First-principles data

With PBEsol, we obtain for ordered In0.5Ga0.5S (Pmn2_1) a minimum optical phonon frequency ω_min at the Γ point (imaginary modes negative) of 49.08 1/cm.